First-principles data

1. Zr2TaB6 in R-3m: SCAN (remark: doubtful: it includes the strain energy of another functional's geometry) mixing energy relative to ZrB$_2$ and TaB$_2$ in the P6/mmm structure -10.76 meV per atom